Computed values

1. α-cristobalite SiO₂ (101) with silanol number α_OH = 4.9 nm⁻² (single silanols), C atom (in C6H21HfN3O4Ta; bonded to 3 H and N; one of 6 alike) of the adsorbed product of the step Ta-O-H* + Hf(NMe2)4 → Ta-O-Hf(NMe2)3* + HNMe2 (earlier: TaCl5 binds at O-H and loses Cl as HCl, then H2O replaces the grafted group's Cl with OH, releasing HCl (four times)), adsorbate coverage of 0.61 per nm²: r2SCAN ΔSCF on r2SCAN+rVV10 geometries (remark: its lab check passed, but had no case like this; the product may have lower forms) C 1s XPS peak position on a binding-energy scale zeroed at the adsorbate-free surface's vacuum level and calibrated with one measured line 290.61 eV